Simulation summary

With DD-RSH-CAM, we obtain for a Se-on-O substitution in zircon (ZrSiO4) (remark: this charge state isn't settled) a shortest Se–Si bond length, q = 0 of 2.10 Å, an off-center displacement of Se (charge state 0) of 0.38 Å, a shortest Se–Zr bond length, q = -2 of 2.44 Å and an off-center displacement of Se (charge state -2) of 0.30 Å.